Computed values

BMe3 adsorbed on bare Cu(111), coverage 1.14 per nm², intact; r2SCAN+rVV10; minimum nonbonded H(ads)···Cu(surf) distance: 2.68 Å